First-principles data

Si3N4(0001) (β phase, NH2: 6.0 nm⁻², NH: 6.0 nm⁻²), C atom (in C9H17N2Zr; bonded to H, 2 C and Zr; one of 5 alike) of the adsorbed product of the step N-H* + ZrCp(NMe2)3 → N-Zr(C5H5)(NMe2)2* + HNMe2, surface concentration Γ = 0.67 nm⁻²; PBEsol ΔSCF on r2SCAN+rVV10 geometries (remark: its lab check passed, but had no case like this; the product may have lower forms); E_B(C 1s) (adsorbate-free surface E_vac = 0, calibrated to one experimental line) 289.00 eV
O(2×2)/Ru(0001) surface with hcp-site O at 1/4 ML coverage, N atom (in C2H6N; bonded to 2 C, and to Ru of the surface) of reacted Sn(NMe2)4 (split into C6H18N3Sn (on Ru) and C2H6N (on Ru)), surface concentration Γ = 0.99 nm⁻²; PBEsol ΔSCF on r2SCAN+rVV10 geometries (remark: its lab check passed, but had no case like this; other products may be lower); N 1s core-electron binding energy (CEBE) from E_F on a scale anchored to one measured line 397.58 eV
a-In–Ga–Zn–O with cation ratio In:Ga:Zn = 1:2:1, Ga atom (bonded to 4 O; 2.90 Å from the defect) at interstitial H (charge +1; as a hydroxyl; nearest metals In at 2.7 Å, Ga at 2.9 Å, In at 2.9 Å, Ga at 3.2 Å and Ga at 3.3 Å); HSE06 on r2SCAN geometries (remark: such values missed their lab check; a learned potential made the glass; includes a lasting rearrangement of the glass; the sign means little, as η is near 1); ⁷¹Ga quadrupolar coupling constant C_Q 9.1 MHz
gaseous Al(dmae), name: (2-dimethylaminoethoxo)aluminium; CCSD(T)//ωB97X-D3(BJ) (remark: not checked against measurements); vertical IE 7.21 eV; ionization energy (adiabatic) 6.80 eV
N_O in a-InGaZnO4 (cooling rate 270 K/ps), originally four-coordinate O site, 1.84 Å to Ga, 2.05 Å to Zn, 2.14 Å to In, 2.18 Å to Zn, Fermi level at the bottom of the conduction band, ½N2 and ½O2 as references; HISS (remark: a learned potential made the glass; not checked against measurements, and a related check on crystals missed; a single hole may be bound too weakly; one site in one model); formation energy at charge 0 5.08 eV
amorphous Ta2O5 with 4.7 OH per nm², reaction HfCpCl3 → Hf(C5H5)Cl2* + Cl* (HfCpCl3 = trichloro(cyclopentadienyl)hafnium), 1.27 nm² cell; ωB97M-V//r2SCAN+rVV10 (remark: r2SCAN+rVV10 missed its lab check on barriers; one patch of a glass that a learned potential made; the saddle may be that of another motion; the slab has a lower form); transition-state energy relative to the separated reactants -1.16 eV
a-In–Ga–Zn–O with cation ratio In:Ga:Zn = 5:1:3, O atom (bonded to 1 Ga and 2 Zn; 3.67 Å from the defect) at interstitial H (charge +1; as a hydroxyl; nearest metals Zn at 2.2 Å, Ga at 2.4 Å, In at 2.5 Å, In at 2.8 Å and In at 2.9 Å); r2SCAN (remark: not checked against measurements; a learned potential made the glass; without the cell's charged background, about 0.2 eV higher per unit of positive charge; with the core hole its sign may differ); O 1s binding energy shift without final-state effects, relative to the O average in the defect-free film 0.13 eV; initial-state chemical shift of the O 1s XPS binding energy from the same atom's defect-free value 0.13 eV
the aqueous cleavage of the Si-Sn bond of SiF3-SnH3 (a cluster model of SiGeSn) by HF, 3 further explicit waters, etchant at 1 mol/L, associative path; LC-ωPBE-D3(BJ)/SMD//B3LYP-D4 (remark: this method missed its lab check); free energy of the product complex with respect to the isolated reactants at 25 °C -76.7 kJ/mol
Hf(NEtMe)4 adsorbed on bare Cu2O(111), adsorbed without dissociation, 0.81/nm²; r2SCAN+rVV10; deformation energy of the surface 1.28 eV; adsorbate preparation energy 2.22 eV; interaction energy of the deformed adsorbate and surface -7.25 eV; non-local van der Waals contribution to the adsorption energy -1.32 eV
COH* → CO* + H* on the Si-terminated NiSi2(111) surface; harmonic transition-state theory on optB88-vdW//rev-vdW-DF2 (remark: the same calculation in rev-vdW-DF2 missed its lab check on barriers); log10 k_fwd (s⁻¹) at 200 °C 8.8; log10 k_fwd (s⁻¹) at 300 °C 9.5; log10 k_fwd (s⁻¹) at 400 °C 10.0; log10(k_rev/s⁻¹) at 300 °C, per site at unit coverages 1.2
fluorinated bixbyite In2O3(111), with 10.1 F per nm², band of the In-F stretch of F bonded to two In (4 modes per cell), cell area 1.8 nm²; r2SCAN+rVV10 (remark: such values missed their lab check in r2SCAN+rVV10; one of several forms of this termination; noisy force constants; less sure, as it couples to atoms that were held); harmonic wavenumber of the lowest mode in the band 404 cm⁻¹; ν̃_harm of the band's highest-wavenumber component 452 cm⁻¹; vibrational wavenumber (harmonic, probing field normal to the surface) 427 cm⁻¹; harmonic IR band position for light polarized parallel to the surface 433 cm⁻¹
monoclinic HfO2, C–F complex (C_O–F_i), charge 0, spin 1/2, on the O site with 3 Hf at a mean 2.08 Å, about C1 symmetry, nucleus: O with 1 C at 1.44 Å and 3 Hf at 2.11 to 2.21 Å, 1.44 Å from the atom with the most spin; r2SCAN on HSE06 geometries (remark: a lower, rearranged state exists; in a test radical the isotropic part was over 25% off the all-electron value); Fermi contact hyperfine coupling a_iso of ¹⁷O -26.9 MHz; anisotropic ¹⁷O hyperfine coupling constant b (A∥ = a + 2b) -17.0 MHz
fluorinated anatase TiO2(101), with 5.2 terminal F and 5.2 bridging F per nm², etch step *TiF2 + HF(g) → *TiF2-F + H (on 1 F) (HF splitting its H-F bond), 1.16 nm² surface cell; r2SCAN+rVV10 (remark: not checked against measurements); E_a (from the adsorbed state) 0.71 eV; transition-state energy relative to the separated reactants 0.45 eV
a-In–Ga–Zn–O with cation ratio In:Ga:Zn = 4:2:3, Zn atom (bonded to 3 O and 1 H; to 4 O without the defect; 1.78 Å from the defect) at an O vacancy holding one H (charge -1; as H on metal; the missing O was bonded to 2 In and 2 Zn; nearest metals Zn at 1.8 Å, Zn at 1.9 Å, In at 2.1 Å, In at 2.5 Å and Zn at 3.6 Å); r2SCAN (remark: such values missed their lab check; a learned potential made the glass; it may ionize in a larger cell; metals trap two of the electrons, and in HSE06 such forms are almost never as stable as charge +1); nuclear quadrupole coupling constant C_Q of ⁶⁷Zn 21.6 MHz; η_Q 0.80
protonolysis reaction NbCl5 + HN(CH3)2 → Nb(N(CH3)2)Cl4 + HCl in the gas phase; transition-state theory with Eckart tunneling on CCSD(T)//ωB97X-D3(BJ) (remark: the same calculation in ωB97M-V missed its lab check on rates; its basis overbinds saddles with such heavy atoms, so the barrier is probably too low); log₁₀ of the second-order rate constant (cm³ molecule⁻¹ s⁻¹) in the infinite-pressure limit at 100 °C -18.6; log₁₀ of the second-order rate constant (cm³ molecule⁻¹ s⁻¹) in the infinite-pressure limit at 200 °C -17.7; log₁₀ of the second-order rate constant (cm³ molecule⁻¹ s⁻¹) in the infinite-pressure limit at 300 °C -17.0; log₁₀ of the second-order rate constant (cm³ molecule⁻¹ s⁻¹) in the infinite-pressure limit at 400 °C -16.5
tetragonal (P42/nmc) ZrO2, clamped to the polar phase's (001) plane at -3% biaxial strain, in its own lowest orientation; r2SCAN+rVV10 (remark: not checked against measurements); mean electronic dielectric constant 5.10
TiN(111), with a full layer of O in the places of the next N, and H on one O in three, reaction O-H* + MoO2Cl2 → O-MoO2Cl* + HCl at a full inhibitor layer of trimethoxy(propyl)silane (bound by Si(nPr)(OMe)3 + H* → SiC5H13O2* + CH4O; 1.8 per nm²), less one molecule per cell,, 1.62 nm² cell; optB88-vdW//r2SCAN+rVV10 (remark: not checked against measurements); E(separated products) − E(separated reactants) -0.38 eV
wurtzite ZnO (P63mc), Ag on Zn's site next to S on O's site, charge +3, atom: Ag with 3 O at 2.27 to 2.73 Å, 1 S at 2.32 Å and 4 Zn at 2.54 to 2.81 Å, part of the defect; r2SCAN ΔSCF (remark: such values missed their lab check, which had only other elements); Ag 3d core-level binding energy shift relative to substitutional Ag on the Zn site in charge state -1 3.65 eV; initial-state component of the Ag 3d XPS chemical shift, referenced to silver substituting for zinc in the -1 charge state 4.31 eV; core-hole screening contribution to the Ag 3d binding-energy shift with respect to substitutional Ag_Zn with charge -1 -0.66 eV
surface step AlH3(N(CH3)3)* → AlH2(N(CH3)3)* + H* on the Rh(111) surface; r2SCAN+rVV10//rev-vdW-DF2 (remark: this method puts whole depositions too far uphill; the slab's lower magnetic state isn't used); ΔE of reaction with adsorbates at infinite separation -0.08 eV
LiAl (Fd-3m), exchange of a host Al atom with a neighboring Al vacancy, hop length 2.75 Å, hop vector (-0.25, 0.25, 0.25) in units of the lattice vectors a, b, c; r2SCAN (remark: not checked against measurements); saddle-point energy relative to the initial state 1.01 eV
gas-phase DEA reaction VOCl2 + e⁻ → VCl2⁻ + O; r2SCAN-D4//ωB97X-D3(BJ) (remark: not checked against measurements); reaction threshold energy from thermochemistry at 0 K 4.67 eV
non-crystalline In-Zn oxide of metal composition In:Zn = 5:1, In atom (bonded to 4 O; to 5 O without the defect; 2.52 Å from the defect) at an O vacancy (charge 0; the missing O was bonded to 3 In; nearest metals In at 1.9 Å, In at 2.5 Å, In at 2.5 Å, In at 3.1 Å and In at 3.3 Å); r2SCAN (remark: such values missed their lab check, which had only other elements; a learned potential made the glass; it may ionize in a larger cell); indium-115 quadrupolar coupling C_Q 621 MHz; η_Q 0.45
aqueous cleavage of the Si-F bond of Si(OSiH3)(OH)2-F (a cluster model of fluorinated SiO2) by OH⁻, microsolvated by 3 extra waters, 1 mol/L etchant, associative route; r2SCAN-D4/SMD//B3LYP-D4 (remark: this method missed its lab check); activation free energy at 25 °C (largest rise from the reactants or any earlier minimum) 47.9 kJ/mol; common logarithm of the transition-state theory (TST) rate per bond per second in 1 molar etchant at 25 °C 4.4
gas-phase DEA reaction Se(SiH3)Cl + e⁻ → Se(SiH3)⁻ + Cl; B2GP-PLYP-D3(BJ)//ωB97X-D3(BJ) (remark: not checked against measurements); reaction threshold energy from thermochemistry at 0 K -0.11 eV